Simulation summary

1. α-cristobalite SiO2(101) with 4.9 single silanols per nm², band of the O-H stretch of OH bonded to Hf (the 2nd highest in wavenumber of 3 such; one mode per cell) at the reacting site before the step Hf-O-H* + Zr(NMe2)4 → Hf-O-Zr(NMe2)3* + HNMe2 (earlier: HfCl4 binds at O-H and loses Cl as HCl, then H2O replaces the grafted group's Cl with OH, releasing HCl (three times)), 1.6 nm² cell: rev-vdW-DF2 mean length of the stretching bonds 0.969 Å